Computed values

crystal; symmetry; case; method; remark; result
PdFe8Pt3; P2/m; -; PET-OMat-S (machine-learned potential); -; compression modulus 140 GPa
trigonal CaBa₂S₃; P3̄m1; -; WC; -; theoretical VBM–CBM gap 2.01 eV
Rb2VCl2Br4; I4/mmm; spins up-up-down; DFT (PBEsol); -; "DOS near E_F (about ±0.4 eV) 0.451 states/eV per atom; spin polarization near the Fermi level 31.87 %; largest atomic spin magnetic moment 1.044 Bohr magnetons; energy relative to the ferromagnetically initialized solution 18.09 meV per V atom"
rhombohedral CrLa₂MgO₆; R3̄; +1.6% (0001) biaxial strain; MS1; -; "optical reflectivity at a wavelength of 589 nm 14.89 %; real refractive index (589 nm) 2.217; extinction coefficient at 589 nm 0.268; real refractive index (193 nm) 2.246; extinction coefficient at 193 nm 1.125"
Pt2Pd3Ni3; Pmmm; on the lattice of Fe2Pd3Ni3; GAM; -; net magnetic moment μ 0.50 μB/atom
rhombohedral SnPbO₃; R3̄; -; N12; -; median optical excitation energy 6.069 eV
rhombohedral ScSiO; R3̄m; -; DFT-LDA; -; volume 14.0 Å^3/atom
tetragonal Pd₈Fe; I4/mmm; (001)-layered antiferromagnetic order; r2SCAN meta-GGA; -; volume 14.7 Å^3/atom
NiSeO3; Pnma; -4.5% biaxial strain in the (001) plane; HSE06 hybrid DFT; not the ground state; theoretical VBM–CBM gap 4.11 eV
Si3GeC2; Cmc21; -0.5% uniaxial strain along [100]; DFT (PBEsol); -; "m_h* (harmonic average over directions) 0.565 m_e; strain energy 0.378 meV per atom; uniaxial normal stress (compression negative) -1.515 GPa"
orthorhombic PdPtFe₂; Pmmm; -; EAM (force field); without LO-TO splitting; highest-frequency Γ mode without LO–TO splitting 244 cm⁻¹
SrLi2Se2; I41/amd; -; r2SCAN meta-GGA; -; formation energy per atom -1.63 eV/atom
orthorhombic Cu₄PtCo₂; Imm2; lattice fixed to that of Co₂PtNi₄; r2SCAN meta-GGA; -; "DOS near E_F (about ±0.2 eV) 0.589 states/eV per atom; spin polarization near the Fermi level -51.76 %; largest atomic spin magnetic moment 1.966 Bohr magnetons"
tetragonal SnCo₄Sc₂Ge; P4/nmm; -; r2SCAN meta-GGA; -; net magnetic moment μ 0.27 μB/atom
RuCo5; Cmmm; -; DFT-LDA; -; "DOS near E_F (about ±0.2 eV) 1.832 states/eV per atom; spin polarization near the Fermi level -10.75 %; largest atomic spin magnetic moment 1.285 Bohr magnetons"
BaCu4Se3; Cmcm; -1.5% biaxial strain in the (100) plane; DFT (PBEsol); -; theoretical VBM–CBM gap 0.00 eV